| compound | symmetry | functional | formation energy [eV per atom] |
|---|---|---|---|
| Al<sub>2</sub>CS | P-4m2, tetragonal | PET-OMat-S (machine-learned potential) | -0.6 |